The Te_Si–Te_Si center in Si-I (charge +1, spin 1/2, about C3v symmetry, nucleus: Te with 3 Si at 2.56 to 2.57 Å, part of the defect, 2.56 Å from the atom with the most spin) was studied in DD-PBE0 on HSE06 geometries (remark: probably depends on the cell's size), where its net spin on the atom (in its Voronoi cell) equals 0.029 electrons.
The La_Zr–Ta_Zr center in m-ZrO2 (charge -1, spin 1/2, about C1 symmetry, nucleus: Zr with 7 O at 2.02 to 2.29 Å, 3.96 Å from the atom with the most spin) was studied in PBEsol on HSE06 geometries, where its net spin on the atom (in its Voronoi cell) equals 0.042 electrons.
Within PBEsol on HSE06 geometries, the Y_Hf–Cu_i center in monoclinic HfO2 (space group P21/c) (charge -1, spin 1/2, about C1 symmetry, nucleus: Hf with 7 O at 2.08 to 2.27 Å and 1 Cu at 2.70 Å, 2.7 Å from the atom with the most spin) (remark: this charge is never the stable one) is found to have a net spin on the atom (in its Voronoi cell) of 0.097 electrons.
Within PBEsol on HSE06 geometries, the Sr_Hf–Ti_Hf center in HfZrO4 (space group Pc) (polar orthorhombic phase, Hf and Zr in alternate (001) planes, charge -1, spin 1/2, about C1 symmetry, nucleus: Ti with 6 O at 1.77 to 2.22 Å, part of the defect, 3.87 Å from the atom with the most spin) (remark: this charge is never the stable one) is found to have a net spin on the atom (in its Voronoi cell) of 0.000 electrons.
Within PBEsol on HSE06 geometries, a vacancy of O in ZrSiO4 (space group I41/amd) (charge +1, spin 1/2, about Cs symmetry, nucleus: Si with 3 O at 1.61 Å, with the most spin) (remark: this charge is never the stable one) is found to have a net spin on the atom (in its Voronoi cell) of 0.481 electrons.
Within DD-PBE0 on HSE06 geometries, a W_Ga center in monoclinic Ga2O3 (charge 0, spin 3/2, on the Ga site with 6 O at a mean 2.00 Å, about Cs symmetry, nucleus: W with 6 O at 2.07 to 2.14 Å, part of the defect and with the most spin) is found to have a net spin on the atom (in its Voronoi cell) of 2.300 electrons.
Within r2SCAN on HSE06 geometries, a Co_C center in C (space group Fd-3m) (charge 0, spin 1/2, about C2v symmetry, nucleus: C with 4 C at 1.52 to 1.56 Å, 2.48 Å from the atom with the most spin, mean of 4 alike) is found to have a net spin on the atom (in its Voronoi cell) of -0.004 electrons.
Within DD-PBE0 on HSE06 geometries, a Rh_Sn center in rutile SnO2 (space group P42/mnm) (charge 0, spin 1/2, about D2h symmetry, nucleus: Sn with 6 O at 2.05 to 2.10 Å, 3.7 Å from the atom with the most spin, mean of 4 alike) is found to have a net spin on the atom (in its Voronoi cell) of -0.001 electrons.
Within r2SCAN on HSE06 geometries, Si on Al's site next to a vacancy of N in wurtzite AlN (space group P63mc) (charge -3, spin 1/2, about Cs symmetry, nucleus: Si with 3 Al at 2.32 to 2.35 Å and 2 N at 2.65 to 2.66 Å, part of the defect and with the most spin) is found to have a net spin on the atom (in its Voronoi cell) of 0.406 electrons.
Within PBEsol on HSE06 geometries, Al on Si's site next to Ti on Si's site in beta-Si3N4 (space group P63/m) (charge 0, spin 1/2, about C1 symmetry, nucleus: Ti with 4 N at 1.83 to 1.89 Å, part of the defect, 4.48 Å from the atom with the most spin) is found to have a net spin on the atom (in its Voronoi cell) of -0.002 electrons.
An Ir_Ti center in rutile TiO2 (space group P42/mnm) (charge +3, spin 1, about D2h symmetry, nucleus: Ti with 6 O at 1.91 to 2.09 Å, 3.65 Å from the atom with the most spin, mean of 4 alike) was studied in PBEsol on HSE06 geometries (remark: the ground state is unsure), where its net spin on the atom (in its Voronoi cell) equals 0.006 electrons.
A Ru_Si center in 4H-SiC (space group P63mc) (4H polytype, charge +1, spin 1/2, on the hexagonal site of Si, about C1 symmetry, nucleus: Si with 4 C at 1.88 to 1.91 Å, 3.1 Å from the atom with the most spin) was studied in HSE06 hybrid DFT (remark: sensitive to the k-mesh), where its net spin on the atom (in its Voronoi cell) equals 0.019 electrons, its net s spin on the atom (in its PAW sphere) equals 0.003 electrons, its net p spin on the atom (in its PAW sphere) equals 0.012 electrons and its net d spin on the atom (in its PAW sphere) equals 0.001 electrons.
The Ti_Hf–V_Hf center in HfSiO4 (space group I41/amd) (charge -1, spin 1/2, about C1 symmetry, nucleus: Si with 4 O at 1.61 to 1.69 Å, 1.69 Å from the atom with the most spin) was studied in DD-PBE0 on HSE06 geometries (remark: this charge is never the stable one), where its net spin on the atom (in its Voronoi cell) equals -0.004 electrons.
The Ca_Y–F_O center in cubic Y2O3 (space group Ia-3) (charge -1, spin 1/2, on the Y site with 6 O at a mean 2.28 Å, about C1 symmetry, nucleus: Y with 6 O at 2.27 to 2.34 Å, 3.83 Å from the atom with the most spin) was studied in HSE06 hybrid DFT, where its net spin on the atom (in its Voronoi cell) equals 0.115 electrons, its net s spin on the atom (in its PAW sphere) equals 0.006 electrons, its net p spin on the atom (in its PAW sphere) equals 0.012 electrons, its net d spin on the atom (in its PAW sphere) equals 0.059 electrons and its net f spin on the atom (in its PAW sphere) equals 0.002 electrons.
Within r2SCAN on HSE06 geometries, the Fe_Ga–P_N center in wurtzite GaN (charge 0, spin 5/2, about C3v symmetry, nucleus: Fe with 3 N at 1.95 Å and 1 P at 2.25 Å, part of the defect and with the most spin) is found to have a net spin on the atom (in its Voronoi cell) of 3.860 electrons.
Within PBEsol on HSE06 geometries, F on O's site next to Sr on La's site in hexagonal La2O3 (space group P-3m1) (charge +1, spin 1/2, on the O site with 6 La at a mean 2.73 Å, about C1 symmetry, nucleus: F with 5 La at 2.79 to 2.83 Å, 1 Sr at 2.82 Å and 6 O at 3.05 to 3.18 Å, part of the defect, 3.98 Å from the atom with the most spin) (remark: a lower, rearranged state exists) is found to have a net spin on the atom (in its Voronoi cell) of 0.000 electrons.